First-principles data

With DFT-LDA, we obtain for ordered NbS1.25Se0.75 in P3m1, trigonal (remark: doubtful: it includes the strain energy of another functional's geometry) a formation energy per atom of -1.1 eV per atom.